DFT results

Within r2SCAN, the (101) surface of La2Sc4Ge3O2 (space group I4/mmm) (8.4 Å film) is found to have an EA of 2.64 eV.